gaseous Cu(hfac)2⁻ (anion of: bis(hexafluoroacetylacetonato)copper) was studied in ωB97M-V//ωB97X-D3(BJ), where its lowest-energy spin multiplicity equals 1.
B2H6 adsorbed on the clean Pd(111) surface (coverage 0.95 per nm², reacted: split into B2H5 (on Pd) and H (on Pd), 2 B-H bonds opened) was studied in RPBE (remark: the same calculation in r2SCAN+rVV10 missed its lab check; other products may be lower), where its reactive chemisorption energy, gas-phase reference (negative = exothermic) equals -0.94 eV.
Interstitial N in wurtzite ZnO [P63mc] (charge 0, spin 1/2, about Cs symmetry, nucleus: O with 4 Zn at 1.96 to 1.97 Å, 3.21 Å from the atom with the most spin, mean of 2 alike) was studied in PBEsol on HSE06 geometries (remark: the sign means little, as η is near 1), where its oxygen-17 quadrupole coupling constant (QCC) equals 0.70 MHz.
An In atom (neighbours O at 2.12, 2.13, 2.13, 2.17 and 2.18 Å; nearest metal Zn at 2.99 Å; 2.37 Å from the defect) at an O vacancy (charge +2; the missing O was bonded to 2 In and 1 Ga; nearest metals Ga at 2.1 Å, In at 2.4 Å, In at 2.4 Å, In at 3.5 Å and Ga at 3.7 Å) in amorphous In-Ga-Zn oxide (In:Ga:Zn = 3:2:1) was studied in LAK ΔSCF on r2SCAN geometries (remark: not checked against measurements; a learned potential made the glass; without the cell's charged background, about 0.2 eV higher per unit of positive charge), where its In 3d core-level shift (CLS) from the mean In binding energy in the pristine film equals 0.16 eV.
A Zn atom (bonded to 4 O; 4.00 Å from the defect) at interstitial H (charge +1; as a hydroxyl; nearest metals Zn at 2.5 Å, Zn at 2.5 Å, Zn at 2.6 Å, Ga at 3.1 Å and In at 3.6 Å) in amorphous In-Ga-Zn oxide (In:Ga:Zn = 1:3:6) was studied in HSE06 on r2SCAN geometries (remark: such values missed their lab check; a learned potential made the glass; includes a lasting rearrangement of the glass; the sign means little, as η is near 1), where its C_Q (e²qQ/h) of ⁶⁷Zn equals 8.5 MHz.
The recoil ejection of Cl from the surface of initially bare NiAl(110), then modified (added Cl: 4.3 per nm²) (kick along the outward normal to the Cl atom, which has 1 Cl-Ni and 1 Cl-Al bonds to the surface and is outermost, 0.92 nm² cell at 0 K, one trajectory after a recoil of 4.006 eV) was studied in r2SCAN molecular dynamics, where its local magnetic moment in the atomic spheres of the Cl at 13.01 fs equals 0.00 μB, its local magnetic moment in the atomic spheres of the Cl at 24.18 fs equals 0.00 μB, its local magnetic moment in the atomic spheres of the Cl at 39.81 fs equals 0.00 μB, its local magnetic moment in the atomic spheres of the Cl at 55.18 fs equals 0.00 μB, its local magnetic moment in the atomic spheres of the Cl at 76.79 fs equals 0.00 μB and its local magnetic moment in the atomic spheres of the Cl at 100.16 fs equals 0.37 μB.
Within r2SCAN, a Si dangling bond (backed by one Ge, one O and one Si) near the interface of HfO2/SiO2 on Si0.75Ge0.25(001) strained to Si (0.6 Å into the Si0.75Ge0.25 from interface 1, the upper (001) face of Si0.75Ge0.25 against SiO2, total charge 0, reaction: Si-H + H2S → Si-SH + H2) (remark: one path at one site in one model; an end point may not be fully relaxed; the reactants have a lower arrangement; not checked against measurements) is found to have an E_IS − [E(neutral passivated site) + E(H2S, gas)] of -0.99 eV.
Within HSE06 ΔSCF on r2SCAN+rVV10 geometries, an O atom (in C2CoNO3; bonded to C; one of 2 alike) of the adsorbed product of the step Co(CO)3(NO) → Co(CO)2(NO)* + CO on hydroxylated α-cristobalite SiO2(101) (single silanols, 4.9 OH/nm²) (surface coverage 0.61 nm⁻²) (remark: its lab check passed, but had no case like this; the product may have lower forms) is found to have an E_B(O 1s) (adsorbate-free surface E_vac = 0, calibrated to one experimental line) of 539.25 eV and an O 1s binding energy shift relative to the substrate peak of 1.30 eV.
Fe on Ti's site in anatase TiO2 [I41/amd] (net spin 5 μB at charge -1 and 4 μB at charge -2) was studied in HSE06 + one-dimensional multiphonon theory (remark: such values missed their lab check badly, and real capture can be far faster), where its direct nonradiative multiphonon electron capture cross section at T = 300 K, initial charge state -1 equals 2.2e-16 cm², its direct nonradiative multiphonon electron capture cross section at T = 150 K, initial charge state -1 equals 7.8e-17 cm², its direct nonradiative multiphonon electron capture cross section at T = 450 K, initial charge state -1 equals 5.5e-16 cm², its nonradiative electron capture coefficient at 300 K, direct multiphonon emission, for a center initially in charge state -1 equals 2.8e-09 cm³/s and its local Arrhenius activation energy of the electron-capture cross-section σ_n at about 300 K, trap charge -1 before capture equals 0.06 eV.
Within r2SCAN, diffusion of the Sb_{C}-Vac_{C} complex in diamond (C) (path: the lowest for long-range travel, charge -1) (remark: depends on the cell's size; this method missed its lab check) is found to have a migration volume (positive if pressure raises the barrier) of 6.0 Å³, a biaxial strain sensitivity of the activation energy for migration, (001) plane, tension positive, signed minimum over orientations of -501 meV/%, a biaxial strain sensitivity of the activation energy for migration, (001) plane, tension positive, signed maximum over orientations of 96 meV/%, a lowest (signed) strain coefficient of the migration energy among orientations, under uniaxial tension along [110] of -247 meV/% and a largest (most positive) strain coefficient of the migration energy among orientations, under uniaxial tension along [110] of 336 meV/%.
the reaction Ru(PhEt)(chd)* → Ru(chd)* + PhEt* on Ru(0001) precovered with 3.8 NH per nm² (1.59 nm² cell, PhEt: ethylbenzene, chd: 1,3-cyclohexadiene) was studied in harmonic transition-state theory on RPBE//rev-vdW-DF2 (remark: any barrier to entering the layer is left out; may be too fast, as any rise to the separated fragments isn't counted), where its log10 γ (reaction probability per gas-phase collision with the surface, no blocking by the layer, 300 °C) equals -25.8.
Mg/Hf co-substituted AlN in the layered hexagonal phase, kept flat, with cation-site fractions of 16.7% and 16.7%, respectively (film constrained in plane to the (0001) net of the wurtzite phase, equibiaxial strain -2%, alloy modeled by one Al32Mg8Hf8N48 SQS) was studied in LDA (remark: not checked against measurements), where its a-axis length equals 3.154 Å and its c lattice parameter equals 4.552 Å.
Within HSE06, an O vacancy with added NH near the interface of amorphous HfO2 on amorphous SiO2 (1.2 Å into the amorphous HfO2 from interface 1) (remark: one site in one model; the passivant doesn't stay bonded at the defect; its depth differs with its charge) is found to have a net spin polarization N↑ − N↓ in charge state +5 of 1 μB and a Hirshfeld spin on the main spin-bearing atom, N, q = +5 of 0.51 μB.
A Zn atom (bonded to 4 O and 1 H; to 4 O without the defect; 2.11 Å from the defect) at interstitial H (charge -1; as H on metal; nearest metals Ga at 1.6 Å, Zn at 2.1 Å, Ga at 2.3 Å, Ga at 2.9 Å and Ga at 3.1 Å) in a-GaZnO (Ga:Zn = 2:1) was studied in r2SCAN (remark: not checked against measurements; a learned potential made the glass; usually not the lowest form at this charge; includes a lasting rearrangement of the glass; without the cell's charged background, about 0.2 eV higher per unit of positive charge; with the core hole its sign may differ), where its initial-state Zn 1s core-level shift (CLS) from the mean Zn binding energy in the defect-free film equals -0.05 eV and its initial-state Zn 1s core-level binding energy shift relative to the same atom in the defect-free structure equals 0.12 eV.
Within ωB97M-V//ωB97X-D3(BJ), gaseous Mo((CH3)3CN)2Cl is found to have a 2S+1 (ground state) of 2.
Within HSE06, the (Al_{Zr} + Ta_{Hf}) complex in HfZrO4 [Pc, #7] (ordered alloy, lowest-energy configuration for each charge state) (remark: not checked against measurements) is found to have a relaxation volume of the defect with charge -2, electron chemical potential at the VBM of 1.3 Å³, a charge-state -2 relaxation volume, Fermi level pinned to the conduction band edge of -2.2 Å³, a sensitivity of the defect formation energy to biaxial tensile strain in the (001) plane, charge state -2, electron chemical potential at the VBM of -25 meV/% and a linear coefficient of E_f(ε) for uniaxial stress in the [100] direction, ε > 0 in tension, charge state -2, ε_F at the VBM of -2 meV/%.
Within HSE06 ΔSCF on r2SCAN geometries, Sn on Hf's site next to interstitial Li in monoclinic HfO2 [P21/c] (charge +1, atom: O with 1 Li at 2.02 Å, 1 Sn at 2.15 Å and 3 Hf at 2.25 to 2.37 Å, 2.0 Å from the defect) (remark: such values missed their lab check) is found to have an oxygen 1s core-electron binding energy minus its value at the same site in the defect-free lattice of 0.39 eV and an O 1s XPS chemical shift vs. the mean of all oxygen sites in the defect-free crystal of 0.65 eV.
Within rev-vdW-DF2, the surface step CHCC* → CH* + C2* on aluminum/copper-terminated θ-CuAl2(101) (remark: the surface itself rearranges) is found to have a C–C distance at the transition state (breaking bond) of 2.09 Å, a ν_imag of the transition state (magnitude, slab frozen) of 267 cm-1, a Q_ads^TS (Bader, net) of -3.67 e and a ZPE correction to E_a,fwd of -0.07 eV.
Within r2SCAN, PbS(111) [Fm-3m, #225] (slab thickness 17.3 Å, surface cell 1×1, ions relaxed, plane spacing d = 1.73 Å at the cut, as-cut terminations Pb and S) (remark: may depend on the slab's thickness) is found to have a work function Φ (on the side cut with Pb outermost) of 2.97 eV and a work function Φ (on the side cut with S outermost) of 6.47 eV.
An O atom (bonded to 3 In and 1 Zn; to 2 In and 1 Zn without the defect; 3.73 Å from the defect) at an O vacancy holding one H (charge +1; as H on metal; the missing O was bonded to 1 In and 3 Zn; nearest metals Zn at 2.0 Å, In at 2.2 Å, Zn at 2.3 Å, In at 3.0 Å and Zn at 3.1 Å) in a-InZnO (In:Zn = 1:1) was studied in HSE06 on r2SCAN geometries (remark: such values missed their lab check; a learned potential made the glass; includes a lasting rearrangement of the glass), where its nuclear quadrupole coupling constant C_Q of ¹⁷O equals 3.25 MHz.
Within transition-state theory on RPBE with PBEsol's prefactor, a single Cr atom adsorbed at an A-type, square-microfaceted step of Rh(111) (remark: the same calculation in r2SCAN+rVV10 missed its lab check on barriers; only a scale, as the barrier is under 3 kT) is found to have a Γ_hop per path on the terrace at 250 °C of 2.3e+11 s⁻¹ and a Γ_hop per path on the terrace at 400 °C of 4.1e+11 s⁻¹.
Within ωB97X-D3(BJ), the gas-phase ligand metathesis Hf(N(CH3)2)4 + SiH2I2 ⟶ Hf(N(CH3)2)3I + SiH2IN(CH3)2 is found to have an entropy change from separated reactants to the transition state on the singlet potential energy surface at 298 K and 1 bar of -223.5 J/(mol K) and a vibrational zero-point component of Δ‡H on the singlet PES referenced to the separated reactants of 16.0 kJ/mol.
A surface O atom (bonded to H, and to Si of the adsorbate; donating an H bond to O; 0.1 Å below the adsorbate-free surface's top heavy atom; one of 2 alike) beside reacted SiH2I2 (split into H3IO2Si (with H2O2 from the slab, with no bond to the surface), H (on Ge) and I (on Ge)) on OH- and H-passivated Ge(100)-2×1 (one of each per dimer, OH lining one side of the row and H the other) (surface coverage 0.78 nm⁻²) was studied in HSE06 ΔSCF on r2SCAN+rVV10 geometries (remark: its lab check passed, but had no case like this; other products may be lower), where its E_B(O 1s) (adsorbate-free surface E_vac = 0, calibrated to one experimental line) equals 536.60 eV.
A Zn atom (bonded to 4 O; 3.23 Å from the defect) at interstitial H (charge +1; as a hydroxyl; nearest metals Ga at 2.4 Å, Zn at 2.6 Å, Zn at 2.9 Å, Ga at 3.2 Å and Zn at 3.2 Å) in a-GaZnO (Ga:Zn = 1:1) was studied in r2SCAN (remark: not checked against measurements; a learned potential made the glass; includes a lasting rearrangement of the glass; without the cell's charged background, about 0.2 eV higher per unit of positive charge; with the core hole its sign may differ), where its initial-state Zn 1s core-level shift (CLS) from the mean Zn binding energy in the defect-free film equals 0.36 eV and its initial-state Zn 1s core-level binding energy shift relative to the same atom in the defect-free structure equals -0.09 eV.